DFT results

- monoclinic MgWO4, Ir-on-W substitution (Ir_{W}), 1 out of 8: SOGGA11 (remark: doubtful: it includes the strain energy of another functional's geometry) substitution energy 7.9 eV
- Co5Pd (#164): GGA-PBEsol formation energy 0.1 eV/atom
- FrNa2P (#59), neutral vacancy on the Fr sublattice (V_{Fr}), 32-site supercell: DD-RSH-CAM net spin moment of the cell 1 μB, largest spin moment on one atom 0.091 μB
- BaAlAs2O8 (#164): GGA-PBEsol density of states within about 0.4 eV of the Fermi level 0.568 states/eV per atom, shear modulus (Hill average) 28.66 GPa, Young's modulus (Hill average) 76.01 GPa, elastic constant C11 163.1 GPa, elastic constant C12 85.40 GPa, elastic constant C13 33.04 GPa